Calculated properties

The recoil ejection of Si from the surface of bare Si(111), with adatoms and rest atoms (2×2) (kick along the outward normal to the Si atom, which has 4 Si-Si bonds to the surface and is outermost, 1.54 nm² cell at 0 K, one trajectory after a recoil of 6.834 eV) was studied in r2SCAN molecular dynamics, where its ΔE_pot(t = 8.04 fs) equals 1.00 eV, its ΔE_pot(t = 17.19 fs) equals 2.62 eV, its ΔE_pot(t = 26.39 fs) equals 3.84 eV, its ΔE_pot(t = 40.66 fs) equals 4.76 eV, its ΔE_pot(t = 59.53 fs) equals 5.08 eV and its ΔE_pot(t = 82.85 fs) equals 5.41 eV.
Within r2SCAN, an added Ta atom in HfB2 (P6/mmm) (having taken the site of one B, which it pushed off) is found to have a local magnetic moment on Ta of 0 Bohr magnetons, an Ω_rel of 33.4 Å^3, a minimum Ta-B distance of 2.00 Å and a minimum Ta-Hf distance of 2.51 Å.
The (Mg_Hf + V_O) complex in Hf1 O4 Zr1 (Pc, No. 7) (on the O site with 2 Hf + 1 Zr neighbours at a mean 2.11 Å, net spin 0 μB at charge +2 and 1 μB at charge +1) was studied in r2SCAN (remark: one charge is never the lowest (negative U); one vibration describes it poorly; from an extrapolated curve; such barriers missed their lab check, and real ones can be far lower), where its classical activation energy for electron capture at charge +2, from the CC diagram equals 0.00 eV and its Marcus barrier for electron capture in charge state +2 equals 0.10 eV.
O replacing a dangling-bond N atom whose three back-bonds go to Ga, near the Si3N4/GaN interface on the polar faces of GaN (1.1 Å into the GaN from interface 2, the N face, (000-1), of GaN against Si3N4) was studied in HSE06 (remark: one site in one model), where its total spin magnetisation in charge state 0 equals 0.00 Bohr magnetons, its shortest bond distance from the O atom, to a neighbouring Ga, charge state 0 equals 1.881 Å and its IAO charge of the O atom, charge state 0 equals -0.75 e.